Calculated properties

| crystal | space group | system | functional | remark | result |
|---|---|---|---|---|---|
| Cr2Te3 (chromium(III) telluride) | R-3, no. 148 | neutral Te_{i} center, 30-atom cell, Te-rich | MACE-MPA-0 (machine-learned potential) | - | ΔEf 2.13 eV |
| SiC (silicon carbide) | R3m, no. 160 | Bi_{Si} center, under +2% of biaxial strain in the (111) plane, 1 in 16 | DFT (PBEsol) | doubtful | M_tot per cell 0.201 Bohr magnetons; maximum local spin moment 0.005 Bohr magnetons |
| alpha-germanium nitride | - | neutral V_{N} center (site 3 of 4), 28-atom cell | r2SCAN meta-GGA | doubtful | computed largest gap near EF 0.715 eV |
| InGa2Al2P5 | Imm2 | (100) surface, 7.8 Å film | DFT (PBEsol) | - | nearest-neighbor distance averaged over all atoms 2.357 Å; film thickness t from the outermost nuclear positions 6.609 Å; shortest interatomic distance 2.318 Å |